Calculated properties

TlHgF3 (Pnma) by hybrid DFT (HSE06) -> theoretical minimum direct band gap 3.74 eV